DFT results

## GaBNP in P3m1, at 4 GPa
r2SCAN meta-GGA results
volume: 11.5 Å³/atom